Calculated properties

crystal; case; theory; Wiberg bond index between Cr and the ligand's sulphuryl O; WBI for the Cr–O_water bond
aqueous [Cr(SO4)2(H2O)4]⁻; "octahedral, quartet, ligand bound by 2 sulfuryl O; ligand, in any protonation state: sulfate"; ωB97M-V/SMD//B3LYP-D4 with no outer waters; 0.44; 0.35